Simulation summary

According to r2SCAN meta-GGA, ThCo4Ni4BeSi4 [I4/mcm] (remark: the magnetic order is undecided) has a net magnetic moment μ of 0.2 μB/atom.
At the r²SCAN+rVV10 level, La$_{2}$TeCl$_{2}$ [R$\bar{3}$m, #166] shows a net magnetic moment μ of 0.0 μB/atom.
At the r²SCAN+rVV10 level, PaCl$_{4}$F [I4/m, #87] shows a net magnetic moment μ of 0.0 μB/atom.
According to HSE06 hybrid DFT, YZnGaO$_{4}$ [R3m, #160] has a net magnetic moment μ of 0.0 μB/atom.
At the DFT (PBE) level, Ni$_{2}$AlSi [P2$_{1}$, #4] shows a net magnetic moment μ of 0.0 μB/atom.
At the r²SCAN+U level, Li$_{4}$Ni$_{3}$Fe$_{4}$O$_{11}$ [P1, #1] shows a net magnetic moment μ of 0.0 μB/atom.
According to r²SCAN+rVV10, Hg$_{2}$B$_{2}$O$_{5}$ [C2/c, #15] has a net magnetic moment μ of 0.0 μB/atom.
At the r²SCAN+D4 level, scheelite-type NH$_{4}$IO$_{4}$ shows a net magnetic moment μ of 0.0 μB/atom.
According to r²SCAN+U, Sr$_{4}$Mn$_{4}$O$_{11}$ [Cm, #8] has a net magnetic moment μ of 0.0 μB/atom.
At the r²SCAN+D4 level, (PH$_{4}$)(HF$_{2}$) [P$\bar{4}$2$_{1}$m, #113] shows a net magnetic moment μ of 0.0 μB/atom.
At the r²SCAN+U level, LiFe$_{4}$AlO$_{8}$ [C2/m, #12] shows a net magnetic moment μ of 0.0 μB/atom. Measurements on Li(Fe0.8Al0.2)5O8 (alloy) find a saturation moment per atom of 0.0886 μB (absolute saturation, 0 K).
At the r2SCAN meta-GGA level, MnPdF$_{5}$ [P$\bar{1}$, #2] shows a net magnetic moment μ of 0.3 μB/atom.
According to DFT (PBE), Sc2O3 [Fddd] has a net magnetic moment μ of 0.0 μB/atom.
At the r2SCAN meta-GGA level, Mn$_{4}$SbTe$_{3}$ [P$\bar{4}$3m, #215] shows a net magnetic moment μ of 0.0 μB/atom.
At the r2SCAN meta-GGA level, LiPbLuO$_{4}$ [Cmc2$_{1}$, #36] shows a net magnetic moment μ of 0.0 μB/atom.
At the r²SCAN+rVV10 level, BeAlPTe [Pmn2$_{1}$, #31] shows a net magnetic moment μ of 0.0 μB/atom.
At the r2SCAN meta-GGA level, LiNiCdIn [F-43m] shows a net magnetic moment μ of 0.0 μB/atom.
According to r2SCAN meta-GGA, Ca$_{13}$Ni$_{2}$Sn$_{2}$ [Immm, #71] has a net magnetic moment μ of 0.0 μB/atom.
According to r²SCAN+U, Cu$_{2}$CoO$_{3}$ [C2/m, #12] has a net magnetic moment μ of 0.0 μB/atom.
At the r²SCAN+rVV10 level, FeC$_{2}$N$_{4}$H$_{2}$ [Pnnm, #58] shows a net magnetic moment μ of 0.0 μB/atom.
At the r2SCAN meta-GGA level, orthorhombic LuAP shows a net magnetic moment μ of 0.0 μB/atom.
According to DFT (PBE), TiNb$_{2}$ [I4/mmm, #139] has a net magnetic moment μ of 0.0 μB/atom.
According to r2SCAN meta-GGA, ordered CsIn$_{0.5}$Al$_{0.5}$F$_{3}$ [Fm$\bar{3}$m, #225] has a net magnetic moment μ of 0.0 μB/atom.
According to DFT (PBEsol), gudmundite (FeSbS) has a net magnetic moment μ of 0.0 μB/atom.
According to r²SCAN+rVV10, strontium subnitride [P$\bar{3}$m1, #164] has a net magnetic moment μ of 0.0 μB/atom.
At the r2SCAN meta-GGA level, normal spinel dilithium tetrachlorozincate shows a net magnetic moment μ of 0.0 μB/atom.
According to r²SCAN+rVV10, VTc$_{2}$O$_{8}$ [C2/m, #12] has a net magnetic moment μ of 0.0 μB/atom.
At the r²SCAN+U level, Mn4Fe6O12Se [I-43m] shows a net magnetic moment μ of 0.0 μB/atom.
At the r2SCAN meta-GGA level, potassium fluorohafnate [Cccm, #66] shows a net magnetic moment μ of 0.0 μB/atom.
According to r2SCAN meta-GGA, MgFeO(AsO4) [C2/c] has a net magnetic moment μ of 0.0 μB/atom.
At the r²SCAN+rVV10 level, Cs$_{2}$C$_{7}$N$_{10}$ [P1, #1] shows a net magnetic moment μ of 0.0 μB/atom.
According to r2SCAN meta-GGA, NaCo3Se6 [P-31m] has a net magnetic moment μ of 0.0 μB/atom.